Simulation summary

Q: What does r2SCAN give for FeSiB (C2/m, monoclinic)?
A: The elastic constant C$_{11}$ is 487 GPa, the elastic constant C$_{12}$ is 115 GPa, the elastic constant C$_{13}$ is 87.3 GPa, the elastic constant C$_{22}$ is 312 GPa, the elastic constant C$_{23}$ is 140 GPa and the elastic constant C$_{33}$ is 453 GPa.

Task: estimate the r2SCAN result for Mg2CrTiN4 (P2/m).
Answer: Cr 3d PDOS at E$_{F}$ (states/eV/Cr atom) 0.54, Ti 3d PDOS at E$_{F}$ (states/eV/Ti atom) 0.057 and N 2p PDOS at E$_{F}$ (states/eV/N atom) 0.16

Q: What does r2SCAN+U give for LiFeGe$_{2}$O$_{6}$ (C2/c, monoclinic)?
A: The conduction-band density-of-states effective mass is 16 m₀, the N$_{C}$ (300 K) is 1.6e+21 per cm³, the splitting between the lowest CB and the next like-spin CB is 0.00 eV, the m$_{h}$ is 3.2 m₀, the hole density-of-states effective mass is 4.0 m₀ and the valence-band effective DOS at room temperature is 2e+20 per cm³.

Q: What does r2SCAN give for ScPdPt$_{2}$ (P4/mmm, tetragonal)?
A: The mean Bader effective charge Q$_{B}$ of Sc is 1.70 e, the mean Bader effective charge Q$_{B}$ of Pd is -0.31 e and the mean Bader effective charge Q$_{B}$ of Pt is -0.70 e.

Q: What does r2SCAN+rVV10 give for PuTeBr (Cmcm)?
A: The CBM effective mass is 6.00 m₀.

Q: What does r2SCAN give for BaAuAl (P4/nmm, tetragonal)?
A: The real part of the dielectric constant at a wavelength of 633 nm is 1.1 and the imaginary dielectric function ε$_{2}$(633 nm) is 19.

Task: estimate the r2SCAN result for La$_{2}$WO$_{6}$ (P2$_{1}$2$_{1}$2$_{1}$, orthorhombic).
Answer: convex hull distance ΔE$_{hull}$ 0.0 meV atom⁻¹, E$_{coh}$ 6.93 eV per atom, mass density 6.92 g/cm³ and ΔH$_{f}$ (incl. SOC) -3.268 eV per atom
Experimentally, La2WO6 (phase not stated) has a formation enthalpy of -2807 kJ/mol, or -3.233 eV/atom.

Q: What does r2SCAN+rVV10 give for Fr$_{2}$KGdCl$_{6}$ (Fm-3m, cubic)?
A: The m(Gd) is 6.94 Bohr magnetons.

Q: What does r2SCAN give for Sc$_{2}$Pd$_{9}$Zn (P4/mmm, tetragonal)?
A: The average interband contribution to Im(ε) in the 800–2500 nm range is 28.

Task: estimate the r2SCAN result for AgTeO2(NO3) (Pbcn).
Answer: electron effective mass along [001] 0.65 m₀, m$_{e}$*[100] 2.8 m₀ and m$_{e}$*[010] 22 m₀

Task: estimate the r2SCAN+rVV10 result for Ce$_{5}$Sb$_{3}$ (P6$_{3}$/mcm, hexagonal).
Answer: mean atomic volume 31 Å³ per atom

Task: estimate the r2SCAN result for Hf$_{4}$GaC$_{2}$As (P-6m2, hexagonal).
Answer: Hf 5d PDOS at E$_{F}$ (states/eV/Hf atom) 0.57, Ga 4s PDOS at E$_{F}$ (states/eV/Ga atom) 0.019, Ga 4p PDOS at E$_{F}$ (states/eV/Ga atom) 0.18, C 2p PDOS at E$_{F}$ (states/eV/C atom) 0.067, As 4s PDOS at E$_{F}$ (states/eV/As atom) 0.009 and As 4p PDOS at E$_{F}$ (states/eV/As atom) 0.31

Q: What does r2SCAN give for HfCoCuIn (F-43m, cubic)?
A: The Co–In nearest-neighbor distance is 2.74 Å, the Hf–Co nearest-neighbor distance is 2.74 Å and the Hf–Cu nearest-neighbor distance is 2.74 Å.

Q: What does r2SCAN give for Ag5Pd2F12 (P-1)?
A: The net magnetic moment μ is 0.0 μ_B/atom.

Q: What does r2SCAN give for BaLa$_{2}$IrO$_{6}$(O$_{2}$) (P2/m, monoclinic)?
A: The largest local spin moment inside an integration sphere is 1.06 Bohr magnetons.

Q: What does r2SCAN+rVV10 give for La$_{2}$C (Cmce, orthorhombic) (remark: elastically unstable)?
A: The elastic constant C$_{11}$ is 89.7 GPa, the elastic constant C$_{12}$ is 35.5 GPa, the elastic constant C$_{13}$ is 8.9 GPa, the elastic constant C$_{22}$ is 87.2 GPa, the elastic constant C$_{23}$ is 14.7 GPa and the elastic constant C$_{33}$ is 55.2 GPa.